When an O atom (bonded to 2 Ga and 1 Zn at 1.86 to 1.93 Å) in a-GaZnO (Ga:Zn = 1:1) (pristine structure from quench run 1) is calculated with DFT-r2SCAN (remark: such values missed their lab check; a learned potential made the glass), the ¹⁷O NMR quadrupolar coupling parameter C_Q is 3.98 MHz and the ηQ is 0.26. When polar orthorhombic HfO₂ whose cation sites are 6.25% La and 6.25% Gd, with 3.12% of the O sites vacant to compensate (zero external stress, single Hf₂₈La₂Gd₂O₆₂ SQS cell, concerted ferroelectric switching via tetragonal geometry) is calculated with r2SCAN+rVV10 (remark: this method missed its lab check; includes an atom's hop to another site; real films switch at far lower fields), the Ec (intrinsic, max. path slope, forward) is 9.2 MV/cm and the ideal coercive field from the steepest point of the switching energy profile, backward is 8.8 MV/cm. We ran binary-encounter-Bethe (BEB) theory on Hartree-Fock orbitals with an ωB97M-V threshold on gaseous Ni(iPr-amd) (name: (N,N'-diisopropylacetamidinato)nickel) (remark: not checked against measurements; Hartree-Fock's electronic state may differ from DFT's) and found that its Maxwellian electron-impact ionization rate coefficient at Te = 2 eV is 9.3e-16 m³/s, its Maxwellian electron-impact ionization rate coefficient at Te = 3 eV is 5.7e-15 m³/s, its Maxwellian electron-impact ionization rate coefficient at Te = 5 eV is 3.4e-14 m³/s and its Maxwellian electron-impact ionization rate coefficient at Te = 10 eV is 1.8e-13 m³/s. We ran HISS on interstitial hydrogen near the interface between Si₄O₅N₂ and Si(001) (0.5 Å into the Si from interface 2, bonded to 1 N at charge +1, bonded to 1 Si at charge -1, Fermi level at the VBM of Si, against H2 molecules) (remark: one site in one model; not checked against measurements) and found that its defect formation energy in charge state 0 is 1.28 eV and its defect formation energy in charge state -1 is 2.29 eV. We ran r2SCAN+rVV10 on polar o-Hf₀.₅Zr₀.₅O₂ co-doped with cation-site Ta (6.25%) and anion-site N (3.12%) (no applied stress, one SQS realization with cell contents Hf₁₅Zr₁₅Ta₂O₆₂N₂) and found that its effective coordination number of Ta is 6.5, its d_mean(Ta), bond length is 2.060 angstrom, its effective coordination number of Hf is 6.8, its d_mean(Hf), bond length is 2.133 angstrom, its effective coordination number of Zr is 6.7 and its d_mean(Zr), bond length is 2.147 angstrom. We ran r2SCAN ΔSCF on an In atom (neighbours O at 2.06, 2.17, 2.20 and 2.44 Å; H at 1.75 Å; nearest metal Zn at 3.07 Å; 1.75 Å from the defect) at an O vacancy holding two H (charge 0; as two H on metals; the missing O was bonded to 1 In and 3 Zn; nearest metals Zn at 1.9 Å, Zn at 2.1 Å, In at 2.1 Å, Zn at 2.8 Å and Zn at 3.3 Å) in amorphous 3:1:1 indium-gallium-zinc oxide (remark: not checked against measurements; a learned potential made the glass) and found that its In 3d chemical shift in binding energy, referenced to the average of all In sites in the defect-free film is 0.25 eV. We ran PBE0-D3(BJ)//ωB97X-D3(BJ) on the gas-phase dissociative electron attachment e⁻ + CH3CHFCH3 → iPr⁻ + F (parent molecule: 2-fluoropropane) (remark: not checked against measurements) and found that its thermochemical onset at 0 K is 5.14 eV. We ran DFT-r2SCAN on a complex of an arsenic substitutional on silicon and a hydrogen interstitial defect (As_Si–Hᵢ) in alpha-quartz SiO₂ (charge 0, C1 symmetry, local vibrational mode: the 3rd highest of 4, in a phonon gap) and found that its angle of the mode eigenvector to the crystallographic c axis at the defect's hydrogen atom is 73 °. We ran PBE0-D3(BJ)//ωB97X-D3(BJ) on the gas-phase dissociative electron attachment e⁻ + MoCl(OEt) → Mo(OEt) + Cl⁻ (remark: not checked against measurements) and found that its thermochemical onset at 0 K is 0.78 eV. We ran optB88-vdW//rev-vdW-DF2 on the reaction AlH(CH3)2Cl* + Ti(CH3)Cl2* → Ti(CH3)2Cl2* + AlH(CH3)Cl* on Al-terminated γ-TiAl(110) (remark: this method puts whole depositions too far uphill; a bond is so stretched that an adsorbate may be little more than its pieces) and found that its ΔEr (each adsorbed species calculated separately) is -0.43 eV. When TiBr4 adsorbed on Ru(0001), with a quarter layer of O in hcp hollows (2×2) (coverage 0.99 per nm², intact) is calculated with r2SCAN+rVV10 (remark: partly dissociated, with a bond stretched by over 18%; at best metastable, as a reacted form is lower in r2SCAN+rVV10; a bond of the surface opens), the E_def,surf is 1.16 eV, the deformation energy of the adsorbate is 3.03 eV, the interaction energy between the distorted adsorbate and distorted surface is -7.61 eV, the ΔEc,nl on adsorption (nonlocal dispersion term) is -0.96 eV, the ΔZPE_ads is 0.01 eV and the highest normal-mode wavenumber of the adsorbate in the harmonic approximation is 590 cm-1. We ran ωB97X-D3(BJ) on the first-order saddle point on the gas-phase ligand-exchange pathway from SiHCl₃ + AlI₃ to SiHCl₂I + AlClI₂ (singlet-state reaction) and found that its magnitude of the imaginary vibrational frequency is 113 cm-1 and its total Hirshfeld charge of the reactant 1 fragment is 0.03 e. When the reaction MoO2(NH2)Cl* → MoO2(NH)Cl* + H* on Mo/N-terminated β-Mo2N(001) is calculated with optB88-vdW//rev-vdW-DF2 (remark: this method puts whole depositions too far uphill; the program warned about an electronic state), the ΔEr (each adsorbed species calculated separately) is 0.50 eV. We ran PBEsol + Landauer transport on the N-decorated Σ7(321)/[-111] STGB in bcc-Mo (interstitial, 2.69 solute atoms/nm²) (remark: the same calculation in r2SCAN missed its lab check on pure metals' clean boundaries; may not be converged) and found that its solute-induced increase in specific grain boundary resistance is 0.114 fΩ m², its RA product is 0.852 fΩ m², its R̄ is 51.2 % and its ballistic Landauer conductance per unit area is 0.6010 ×10¹⁵ S/m². When an isolated system of one neutral potassium atom and one neutral zinc atom (pair potential normalized to the Coulomb repulsion of the bare nuclei, lowest electronic state obtained) is calculated with scalar-relativistic r2SCAN (remark: not checked against measurements), the interatomic screening function at 0.5 Å separation is 0.0663, the interatomic screening function at 0.6 Å separation is 0.0423, the interatomic screening function at 0.7 Å separation is 0.0279, the interatomic screening function at 0.8 Å separation is 0.0194, the interatomic screening function at 0.9 Å separation is 0.0141 and the interatomic screening function at 1 Å separation is 0.0104. We ran RPBE ΔSCF on r2SCAN+rVV10 geometries on a surface Ni atom (bonded to 4 Si, and to Ge of the adsorbate; 0.1 Å above the adsorbate-free surface's top heavy atom) beside reacted GeCl4 (split into Cl3Ge (on Ni and Si) and Cl (on Si)) on clean (010) face of orthorhombic NiSi (Pnma, shortest axis b) (adsorption density 0.89 nm⁻²) (remark: its lab check passed, but had no case like this; the thin slab distorts; the surface is metastable, as it has a lower form; its calibration, in a metal, may not carry over; other products may be lower) and found that its Ni 2p3/2 core-level binding energy (CLBE, Fermi-level reference, aligned to one measured peak) is 853.34 eV. When sulfur diffusing interstitially in NiAl (space group Pm-3m) (p(S₂) = 1 bar, dilute-solution approximation, compound formation neglected) is calculated with RPBE + harmonic transition-state theory on rescaled r2SCAN geometries and vibrations (remark: not checked against measurements; the small cell strains the saddle, raising its energy), the log10 permeability in atoms/(m·s) at 100 °C is -33.3, the log10 permeability in atoms/(m·s) at 400 °C is -10.6 and the log10 permeability in atoms/(m·s) at 800 °C is -0.1. We ran LAK ΔSCF on r2SCAN geometries on an O atom (neighbours Ga at 1.88 Å (which has 4 O), In at 2.20 Å (5 O), In at 2.25 Å (6 O), In at 2.33 Å (5 O); 2.71 Å from the defect) at an O vacancy holding one H (charge +1; as H on metal; the missing O was bonded to 3 In; nearest metals In at 2.0 Å, In at 2.0 Å, In at 2.2 Å, Ga at 3.5 Å and Zn at 3.7 Å) in amorphous 3:1:2 indium-gallium-zinc oxide (remark: not checked against measurements; a learned potential made the glass; without the cell's charged background, about 0.2 eV higher per unit of positive charge) and found that its O 1s chemical shift in binding energy, referenced to the average of all O sites in the defect-free film is 0.75 eV. When gaseous HfCl3(OiPr) (name: trichloro(isopropoxo)hafnium) is calculated with ωB97M-V without VV10//ωB97X-D3(BJ), the molecular dipole moment is 3.67 D. We ran DFT-HSE06 on a manganese substitutional on silicon (Mn_Si) in Si₂N₂O (space group Cmc2₁) (global-minimum configuration found for each charge state) (remark: the supercell may bias an open shell's anisotropy; not checked against measurements) and found that its lowest diagonal component of the elastic dipole tensor in its principal axes, for charge state -2 and a Fermi level at the valence band edge (positive if it swells the crystal) is 9.9 eV, its second-largest principal value of the elastic dipole tensor Pij at q = -2 with the Fermi level at the valence band edge (positive sign for expansion) is 15.3 eV and its P_max(q = -2, EF = E_VBM), largest eigenvalue of the elastic dipole tensor (positive = expansion) is 20.9 eV. When the ligand transfer F* + AlCl(CH3)2 → Cl* + AlF(CH3)2, which hands Cl to a top Al atom (originally bonded to 6 F) on sixfold-coordinated site on the α-AlF₃ (01-12) surface (surface unit cell of 1.92 nm²) is calculated with r2SCAN+rVV10, the ΔZPE of activation from the adsorbed state is -0.01 eV, the difference in zero-point vibrational energy between the transition state and the separated reactants is 0.05 eV, the zero-point energy correction to the pre-reaction adsorption energy is 0.06 eV and the reaction ZPE change, ΔZPE_rxn (separated products minus separated reactants) is -0.01 eV. We ran transition-state theory on r2SCAN+rVV10 on Ru/Ag(111) (single adatom) (remark: this method missed its lab check on barriers; only a scale, as the barrier is under 3 kT) and found that its hop frequency per pathway in the easiest direction at 25 °C is 3.2e+11 s⁻¹, its hop frequency per pathway in the easiest direction at 100 °C is 4.5e+11 s⁻¹, its hop frequency per pathway in the easiest direction at 250 °C is 6.5e+11 s⁻¹ and its hop frequency per pathway in the easiest direction at 400 °C is 8e+11 s⁻¹. We ran DFT-r2SCAN on an O atom (bonded to 2 In and 1 Ga; 3.55 Å from the defect) at interstitial H (charge -1; as H on metal; nearest metals Zn at 1.6 Å, Zn at 1.9 Å, Zn at 2.6 Å, Ga at 2.8 Å and Zn at 3.2 Å) in amorphous 1:1:2 indium-gallium-zinc oxide (remark: not checked against measurements; a learned potential made the glass; usually not the lowest form at this charge; without the cell's charged background, about 0.2 eV higher per unit of positive charge; with the core hole its sign may differ) and found that its initial-state O 1s core-level binding energy shift relative to the O average in the defect-free film is 0.23 eV and its initial-state O 1s core-level binding energy shift relative to the same atom in the defect-free structure is 0.01 eV. We ran HSE06 on r2SCAN geometries on an O atom (bonded to 3 In and 1 Ga; 3.18 Å from the defect) at interstitial H (charge -1; as a hydroxyl; nearest metals Zn at 2.5 Å, Zn at 2.6 Å, In at 2.6 Å, In at 2.8 Å and Ga at 2.9 Å) in amorphous InGaZnO4 (remark: such values missed their lab check; a learned potential made the glass; metals trap two of the electrons, and in HSE06 such forms are almost never as stable as charge +1; includes a lasting rearrangement of the glass; the sign means little, as η is near 1) and found that its ¹⁷O NMR quadrupolar coupling parameter C_Q is 2.24 MHz. When the reaction AlH3(N(CH3)3)* → AlH3* + N(CH3)3* on Ir(111) precovered with 11.6 F per nm² (1.03 nm² surface supercell) is calculated with r2SCAN+rVV10//rev-vdW-DF2 (remark: the same calculation in rev-vdW-DF2 missed its lab check on clean surfaces' barriers; only an estimate, as no saddle converged; the clean surface's value is doubtful), the change in apparent activation energy relative to the clean surface, both measured from the gas phase is -1.05 eV. We ran LAK on r2SCAN geometries on an O atom (bonded to 2 Ga and 2 Zn; 3.47 Å from the defect) at an O vacancy (charge 0; the missing O was bonded to 1 Ga and 3 Zn; nearest metals Zn at 1.5 Å, Ga at 1.7 Å, Zn at 2.0 Å, Zn at 3.1 Å and Zn at 3.2 Å) in a-GaZnO (Ga:Zn = 1:2) (remark: such values missed their lab check; a learned potential made the glass) and found that its ¹⁷O NMR quadrupolar coupling parameter C_Q is 4.17 MHz. When a Ga atom (bonded to 5 O; to 4 O without the defect; 2.49 Å from the defect) at interstitial H (charge +1; as a hydroxyl; nearest metals Ga at 2.4 Å, Ga at 2.5 Å, Ga at 2.5 Å, Ga at 2.7 Å and Ga at 2.8 Å) in amorphous form of Ga₂O₃ is calculated with DFT-r2SCAN (remark: such values missed their lab check; a learned potential made the glass), the C_Q(⁷¹Ga) is -19.3 MHz and the ηQ is 0.42. When the gas-phase reaction NbF4(hmds) → NbF4 + hmds (hmds: bis(trimethylsilyl)amido) is calculated with r2SCAN-D4//PBE0-D3(BJ) (remark: not checked against measurements), the BDE_298 is 377.3 kJ mol⁻¹. We ran r2SCAN+rVV10 on an adatom of N on the S face on free-standing monolayer MoSSe (Janus 2H) and found that its q at EF = E_VBM + Eg/2 is 0.00 e. We ran B2GP-PLYP-D3(BJ)//ωB97X-D3(BJ) on the gas-phase dissociative ionization e⁻ + TaMeCl3 → TaCl3 + CH3⁺ + 2 e⁻ (remark: not checked against measurements; a ground state's spin is unsure) and found that its thermochemical onset at 0 K is 12.61 eV. When the reaction [C2H5O]* + Ru(EtCp)(dmpd) → dmpd* + [C2H5O]Ru(EtCp) (Ru(EtCp)(dmpd) = (2,4-dimethylpentadienyl)(ethylcyclopentadienyl)ruthenium) at a full inhibitor layer of ethanol (bound by EtOH → C2H5O* + ½ H2; 6.7 per nm²) on bare TiN(100) (1.78 nm² cell, gas at 10 Pa) is calculated with transition-state theory on rev-vdW-DF2//r2SCAN+rVV10 (remark: not checked against measurements; from a constrained structure, not a true saddle; its electronic state is in doubt; the final products' energy is unknown; with estimated vibrations), the log10 of the site-normalized net reaction rate in s⁻¹ at 150 °C, with competing channels neglected is -75.8, the log10 of the site-normalized net reaction rate in s⁻¹ at 250 °C, with competing channels neglected is -61.6 and the log10 of the site-normalized net reaction rate in s⁻¹ at 350 °C, with competing channels neglected is -51.9. We ran HSE06-D3(BJ)//r2SCAN+rVV10 on the reaction MoCl5 → MoCl4* + Cl* at a full inhibitor layer of acetic acid (bound by AcOH + OH* → C2H3O2* + H2O; 5.7 per nm²), less one molecule per cell, on OH-covered wurtzite CoO(0001) (5.7 bridging OH/nm²) as a model for the native oxide on Co (1.40 nm² surface unit cell) (remark: not checked against measurements; from a constrained structure, not a true saddle; its electronic state is in doubt; the top may be a constrained point on the way into the layer) and found that its ΔETS (vs. separated reactants) is -0.30 eV and its ΔETS = ETS(with inhibitor) − ETS(without inhibitor), best site on each surface is 3.92 eV.